Task: estimate the r²SCAN result for an O atom (neighbours Ga at 1.85 Å (which has 3 O), Zn at 2.01 Å (4 O), Zn at 2.04 Å (4 O), Zn at 2.12 Å (5 O); 3.21 Å from the defect) at an O vacancy (charge +1; the missing O was bonded to 2 In, 1 Ga and 1 Zn; nearest metals Ga at 1.7 Å, In at 2.4 Å, Zn at 2.6 Å, In at 2.8 Å and Zn at 3.2 Å) in amorphous InGaZnO4 (a-InGaZnO4) (remark: not checked against measurements; a learned potential made the glass; this form is never the stable one in HSE06).
Answer: isotropic ¹⁷O hyperfine constant a_iso -46.2 MHz, ¹⁷O hyperfine principal value (smallest in magnitude) -37.1 MHz, principal value of A(¹⁷O) with the second-largest magnitude -37.3 MHz and ¹⁷O HFC tensor principal value of greatest magnitude -64.0 MHz

Task: estimate the HSE06 on r2SCAN geometries result for an O atom (neighbours Zn at 1.96 Å (which has 4 O), Zn at 2.01 Å (4 O), In at 2.09 Å (4 O), In at 2.35 Å (5 O); 2.66 Å from the defect) at an O vacancy (charge +1; the missing O was bonded to 2 In and 2 Zn; nearest metals In at 2.0 Å, Zn at 2.1 Å, In at 2.2 Å, Zn at 2.9 Å and Zn at 3.5 Å) in amorphous indium-zinc oxide (1:2 In:Zn) (remark: not checked against measurements; a learned potential made the glass; it may ionize in a larger cell; this form is never the stable one in HSE06).
Answer: isotropic ¹⁷O hyperfine constant a_iso -56.5 MHz, ¹⁷O hyperfine principal value (smallest in magnitude) -49.0 MHz, principal value of A(¹⁷O) with the second-largest magnitude -49.2 MHz and ¹⁷O HFC tensor principal value of greatest magnitude -71.2 MHz

Q: What does HSE06 on r2SCAN geometries give for an O atom (neighbours Ga at 1.83 Å (which has 5 O), Ga at 1.83 Å (3 O), Zn at 1.90 Å (4 O); 2.94 Å from the defect) at an O vacancy (charge +1; the missing O was bonded to 3 Ga; nearest metals Ga at 1.7 Å, Ga at 1.8 Å, Ga at 1.9 Å, Zn at 3.5 Å and Zn at 3.5 Å) in amorphous In-Ga-Zn-O (In:Ga:Zn = 1:3:2) (remark: not checked against measurements; a learned potential made the glass; this form is never the stable one in HSE06)?
A: The isotropic ¹⁷O hyperfine constant a_iso is -50.2 MHz, the ¹⁷O hyperfine principal value (smallest in magnitude) is -39.9 MHz, the principal value of A(¹⁷O) with the second-largest magnitude is -40.3 MHz and the ¹⁷O HFC tensor principal value of greatest magnitude is -70.2 MHz.

Q: What does r²SCAN give for an O atom (neighbours Ga at 1.87 Å (which has 4 O), Zn at 1.91 Å (3 O), Zn at 1.96 Å (4 O); 2.8 Å from the defect) at an O vacancy (charge +1; the missing O was bonded to 4 Zn; nearest metals Zn at 1.8 Å, Zn at 2.0 Å, Zn at 2.1 Å, Ga at 2.9 Å and Zn at 3.0 Å) in amorphous Ga-Zn oxide (Ga:Zn = 1:2) (remark: not checked against measurements; a learned potential made the glass; this form is never the stable one in HSE06)?
A: The isotropic ¹⁷O hyperfine constant a_iso is -34.7 MHz, the ¹⁷O hyperfine principal value (smallest in magnitude) is -25.9 MHz, the principal value of A(¹⁷O) with the second-largest magnitude is -26.1 MHz and the ¹⁷O HFC tensor principal value of greatest magnitude is -52.1 MHz.

Task: estimate the HSE06 on r2SCAN geometries result for an O atom (neighbours Ga at 1.82 Å (which has 3 O), Zn at 1.99 Å (4 O), Zn at 2.12 Å (4 O), In at 2.28 Å (6 O); 3.05 Å from the defect) at an O vacancy (charge +1; the missing O was bonded to 1 In and 2 Ga; nearest metals Ga at 1.8 Å, In at 2.3 Å, Ga at 3.0 Å, Zn at 3.1 Å and Ga at 3.4 Å) in amorphous In-Ga-Zn-O (In:Ga:Zn = 1:1:2) (remark: not checked against measurements; a learned potential made the glass; it may ionize in a larger cell; this form is never the stable one in HSE06).
Answer: isotropic ¹⁷O hyperfine constant a_iso -50.4 MHz, ¹⁷O hyperfine principal value (smallest in magnitude) -43.5 MHz, principal value of A(¹⁷O) with the second-largest magnitude -43.8 MHz and ¹⁷O HFC tensor principal value of greatest magnitude -63.9 MHz

Task: estimate the r²SCAN result for an O atom (neighbours Zn at 1.88 Å (which has 4 O), Zn at 1.90 Å (4 O), In at 2.04 Å (3 O); 3.71 Å from the defect) at an O vacancy (charge +1; the missing O was bonded to 1 In and 2 Zn; nearest metals In at 1.7 Å, Zn at 2.1 Å, Zn at 2.7 Å, In at 3.6 Å and In at 3.6 Å) in amorphous In-Zn oxide (In:Zn = 5:1) (remark: not checked against measurements; a learned potential made the glass; this form is never the stable one in HSE06).
Answer: isotropic ¹⁷O hyperfine constant a_iso -24.8 MHz, ¹⁷O hyperfine principal value (smallest in magnitude) -13.4 MHz, principal value of A(¹⁷O) with the second-largest magnitude -14.0 MHz and ¹⁷O HFC tensor principal value of greatest magnitude -47.0 MHz

Q: What does r²SCAN give for an O atom (neighbours Zn at 1.96 Å (which has 4 O), In at 2.09 Å (6 O), In at 2.17 Å (3 O), In at 2.55 Å (6 O); 4.23 Å from the defect) at an O vacancy holding one H (charge 0; as H on metal; the missing O was bonded to 2 In, 1 Ga and 1 Zn; nearest metals Ga at 2.0 Å, In at 2.1 Å, In at 2.2 Å, Zn at 2.4 Å and In at 3.4 Å) in amorphous In-Ga-Zn oxide (In:Ga:Zn = 5:1:3) (remark: not checked against measurements; a learned potential made the glass; this form is never the stable one in HSE06)?
A: The isotropic ¹⁷O hyperfine constant a_iso is -28.1 MHz, the ¹⁷O hyperfine principal value (smallest in magnitude) is -17.7 MHz, the principal value of A(¹⁷O) with the second-largest magnitude is -17.9 MHz and the ¹⁷O HFC tensor principal value of greatest magnitude is -48.8 MHz.

Q: What does HSE06 on r2SCAN geometries give for an O atom (neighbours Zn at 1.88 Å (which has 4 O), Zn at 1.88 Å (3 O), Zn at 1.88 Å (4 O); 3.33 Å from the defect) at an O vacancy (charge +1; the missing O was bonded to 1 Ga and 3 Zn; nearest metals Zn at 1.6 Å, Zn at 1.7 Å, Zn at 2.4 Å, Ga at 3.1 Å and Ga at 3.3 Å) in amorphous Ga-Zn oxide (Ga:Zn = 1:1) (remark: not checked against measurements; a learned potential made the glass; this form is never the stable one in HSE06)?
A: The isotropic ¹⁷O hyperfine constant a_iso is -41.7 MHz, the ¹⁷O hyperfine principal value (smallest in magnitude) is -32.7 MHz, the principal value of A(¹⁷O) with the second-largest magnitude is -33.3 MHz and the ¹⁷O HFC tensor principal value of greatest magnitude is -59.0 MHz.